First-principles data

Cu2B2S2TeSe in C2, no. 5 / SOGGA / enthalpy of mixing ΔH_mix from the I212121 end members CuBSSe and CuBSTe: 8.093 meV/atom